DFT results

Formula	Symmetry	Case	Method	E_f [eV]
NaTi2O4	Fd-3m, No. 227	Vac_Ti^{×} defect, 28 atoms per supercell, pure elements as reference	PBEsol	3.4